Computed values

| formula | space group | theory | result |
|---|---|---|---|
| GaCu2BS4 | I-4 | DFT-r2SCAN | electronic permittivity by r2SCAN 7.53 |
| B1 zirconium mononitride | - | DFT-r2SCAN | width of the clear window above the lowest plasmon 0.32 eV; width of the hyperbolic range of photon energy 0.00 eV; chroma C* 9; lightness L* 97; redness a* -2; yellowness b* 9 |